Computed values

When Pb$_3$GeSn$_2$ [P3m1, No. 156] is calculated with PET-MAD-S 1.6 (machine-learned potential), the atomic volume is 36 Å^3/atom.
We ran SevenNet-l3i5 (machine-learned potential) on NiRu$_5$ [P$\bar{3}$m1, No. 164] (remark: without LO-TO splitting) and found that its ω$_{max}$(Γ) is 251 cm^-1.